DFT results

DFT (r2SCAN) run on CaZn2P (No. 8) (remark: doubtful) finished: bulk modulus B_0 = 63 GPa
DFT (PBEsol) run on Sc3PdAl3Si2 (No. 189) finished: bulk modulus B_0 = 115 GPa
PET-OMAD-S (machine-learned potential) run on LiLaPtSn (F-43m) finished: bulk modulus B_0 = 86 GPa
MACE-MPA-0 (machine-learned potential) run on MgTiCuPt (No. 216) finished: bulk modulus B_0 = 122 GPa